First-principles data

With DD-PBE0 on HSE06 geometries, we obtain for the Mg–Hf complex (Mg_Al–Hf_Al) in corundum (aluminum(III) oxide) (charge -1, spin 1/2, about C3 symmetry, nucleus: Al with 6 O at 1.86 to 1.99 Å, 3.73 Å from the atom with the most spin) (remark: the isotropic part lacks core polarization) an isotropic ²⁷Al hyperfine coupling a of -0.19 MHz and an axial ²⁷Al hyperfine coupling b (A∥ = a + 2b) of 1.08 MHz. Calculations on the dissociation of adsorbed N₂H₄ into adsorbed NH₂NH and H on PF₃-precovered Mo(110) (3.6 PF₃ per nm²) (A = 1.12 nm²) with r2SCAN+rVV10//rev-vdW-DF2 (remark: the same calculation in rev-vdW-DF2 missed its lab check on clean surfaces' barriers; the barrier may be too high, as the path starts above the reactants' lowest state; any barrier to entering the layer is left out) yield an energy of the transition state relative to the gas-phase reactant of -1.56 eV. With DD-PBE0 on HSE06 geometries, we obtain for the Y–Al complex (Y_Zr–Al_Zr) in baddeleyite (zirconium(IV) oxide) (charge -1, spin 1/2, about C1 symmetry, nucleus: Y with 7 O at 2.16 to 2.57 Å, part of the defect, 2.57 Å from the atom with the most spin) (remark: this charge is never the stable one) a net spin on the atom (in its Voronoi cell) of 0.008 electrons. With binary-encounter-Bethe (BEB) theory on G0W0 levels//ωB97X-D3(BJ), we obtain for gaseous POCl (name: chlorooxophosphorus) (remark: not checked against measurements) a total electron-impact ionization cross section at 12 eV of 0.0604 Å², a total electron-impact ionization cross section at 15 eV of 0.774 Å², a total electron-impact ionization cross section at 20 eV of 2.54 Å², a total electron-impact ionization cross section at 30 eV of 5.08 Å², a total electron-impact ionization cross section at 50 eV of 7.24 Å² and a total electron-impact ionization cross section at 70 eV of 7.74 Å². Calculations on a Zn atom (bonded to 4 O at 1.93 to 2.10 Å) in amorphous multicomponent oxide with In, Ga and Zn cations in a mole ratio of 2:1:3 (no defects, quench #3) with r2SCAN with semicore states (remark: such values missed their lab check; a learned potential made the glass) yield a quadrupole coupling C_Q of ⁶⁷Zn of 18.3 MHz. Calculations on La on Hf's site next to Ta on Hf's site in HfO2 (Pca21) (charge -3, spin 1/2, about C1 symmetry, nucleus: Hf with 7 O at 2.07 to 2.50 Å, 3.05 Å from the atom with the most spin) with r2SCAN on HSE06 geometries (remark: hardly checked against measurements for such a metal; the electron may be partly the host's own; the isotropic part lacks core polarization) yield an isotropic ¹⁷⁷Hf hyperfine coupling a of 32.5 MHz and an axial ¹⁷⁷Hf hyperfine coupling b (A∥ = a + 2b) of 4.19 MHz. With harmonic transition-state theory on rev-vdW-DF2, we obtain for the bond scission of adsorbed CHCCHCCHO that gives CHCCHCCO* and H* on rhodium (100) (remark: this method missed its lab check on barriers) a log10 of the forward rate constant in s⁻¹ (200 °C) of 5.8, a log10 of the forward rate constant in s⁻¹ (300 °C) of 7.2, a log10 of the forward rate constant in s⁻¹ (400 °C) of 8.3 and a log10 of the backward rate constant in s⁻¹ (300 °C, per site at unit coverages) of 5.2. Calculations on a Zn atom (bonded to 4 O; 3.17 Å from the defect) at an O vacancy (charge +2; the missing O was bonded to 4 In; nearest metals In at 2.0 Å, In at 2.5 Å, In at 2.9 Å, In at 3.0 Å and Zn at 3.2 Å) in amorphous In-Zn oxide (In:Zn = 5:1) with DFT (r2SCAN) (remark: not checked against measurements; a learned potential made the glass; includes a lasting rearrangement of the glass; without the cell's charged background, about 0.2 eV higher per unit of positive charge; with the core hole its sign may differ) yield an initial-state Zn 1s binding-energy shift (relative to its element's mean in the defect-free film) of -0.10 eV and an initial-state Zn 1s binding-energy shift (relative to the same atom without the defect) of -0.20 eV. Calculations on Al on Ni's site in NiSi2 (Fm-3m) with DFT (r2SCAN) yield a Bader charge of Al of 2.19 e, a magnetic moment of Al of 0 μB, a relaxation volume of 13.0 Å³ and a shortest Al-Si distance of 2.47 Å. With r2SCAN+rVV10 + harmonic transition-state theory on rescaled r2SCAN geometries and vibrations, we obtain for S migration by the interstitial mechanism in RuO2 (P42/mnm) (in the slowest direction, nearly isotropic) (remark: not checked against measurements; run without spin, though r2SCAN would give the crystal moments; a lower path may have been missed; most of the impurity would be trapped at vacancies, so a measured diffusivity would be lower) a log10 of the diffusivity in m²/s (100 °C) of -28.3, a log10 of the diffusivity in m²/s (400 °C) of -18.4, a log10 of the diffusivity in m²/s (800 °C) of -13.8, an activation energy of diffusion (Arrhenius slope at 400 °C) of 1.64 eV and a log10 of the diffusion prefactor D0 in m²/s (400 °C) of -6.1. With DFT (r2SCAN), we obtain for H at a vacancy trap on the Nb sublattice of tetragonal Nb₄N₃ (#139) (lowest-energy Nb site, H coordinated by 5 Nb) a Bader charge of H of -0.63 e and a Bader volume of H of 6.3 Å³. With DFT (r2SCAN), we obtain for InGaZnO4 (R3m) with Ta on 11.1% of the Ga sites (1.4×10²¹ cm⁻³) (crystal with Ga and Zn in separate layers, periodic array of neutral dopants, at the undoped r2SCAN lattice, a competing form, site symmetry 1) (remark: not checked against measurements) an energy relative to the preferred form with site symmetry m of 0.12 eV, a mean nearest-neighbor distance of Ta of 1.964 Å, a shortest nearest-neighbor distance of Ta of 1.917 Å, a longest nearest-neighbor distance of Ta of 2.032 Å, a displacement of Ta from the lattice site of 0.19 Å and a magnetic moment per dopant of 0.79 μB. Calculations on random vacancies on the Si sublattice of orthorhombic dicobalt silicide (#62) (defect site fraction 6.2/100 overall, 19% on Si sites, FM initial guess, static ions, mean over x, y and z, σ = σ_↑ + σ_↓) with PBEsol + Kubo-Greenwood (remark: may be somewhat high, as the method gives the perfect crystal a resistivity too; spin mixing could raise it; unreliable and perhaps mostly an artifact, as the method gives even the perfect crystal a sizable resistivity; the host has few or slow carriers, so it may be off severalfold; any ferromagnetism of this host is weak, and may not be real; not fully relaxed) yield a residual resistivity of 117 μΩ cm and a residual resistivity per defect concentration of 19 μΩ cm per % of sites. Calculations on AlH3(N(CH3)3) adsorbed on Al/Sc-terminated Al3Sc(111) precovered with 3.0 (Cp) per nm² (2.03 nm² cell) with optB88-vdW//rev-vdW-DF2 (remark: the same calculation in rev-vdW-DF2 missed its lab check on clean surfaces; the surface itself rearranges; an adsorbed state may be short-lived; it may split as it lands; may include a further rebuilding of the surface; the clean surface's cell may differ in width) yield a change in adsorption energy from the clean surface (positive if weaker) of 0.10 eV. Calculations on an O vacancy near the interface of Al2SiO5 on GaN(0001) (3.0 Å into the amorphous Al2SiO5 from interface 1, the Ga face, (0001), of GaN against Al2SiO5, at a site bonded to 1 Al + 1 Si) with DFT (r2SCAN) (remark: one site in one model; includes a wider rearrangement of the stack; not converged with the cell's size; a lower structure may be missing; the same calculation in HSE06 missed its lab check) yield an effective correlation energy U (charge +1) of -1.35 eV. Calculations on the reaction Si-O + H2 → Si-H + H-O of one molecule with one Si-O bond in non-crystalline Al₂SiO₅ (for cleavage of one 1.61 Å bond chosen for its low final-state energy, with attack on Si bound to 4 O and the leaving O bridging 1 Si and 1 Al at 113°) with r2SCAN+rVV10 (remark: barely checked against measurements; a learned potential made the glass; other bonds change too; probably about 0.2 eV too low, to judge by coupled cluster on molecules; the search is unsure in glasses with a metal; the highest of 2 saddles) yield a transition-state energy (relative to the free gas and the empty glass) of 1.66 eV and an activation barrier (from the molecule's lowest state beside the bond) of 1.84 eV.